Calculated properties

According to r²SCAN, HgAsO3 in P-31m has a DOS effective mass of electrons m_de of 0.23 mₑ, a lightest principal electron mass of 0.15 mₑ, a maximum directional electron effective mass of 0.29 mₑ, a splitting between the lowest and next conduction bands at the conduction band minimum of 3.77 eV, a hole density-of-states effective mass of 1.63 mₑ and a hole effective mass in the lightest direction of 0.37 mₑ.

At the r²SCAN level, chalcopyrite AgAlS2 in I-42d shows a DOS effective mass of electrons m_de of 0.25 mₑ, a lightest principal electron mass of 0.25 mₑ, a maximum directional electron effective mass of 0.25 mₑ, a splitting between the lowest and next conduction bands at the conduction band minimum of 0.70 eV, a hole density-of-states effective mass of 6.30 mₑ and a hole effective mass in the lightest direction of 1.87 mₑ.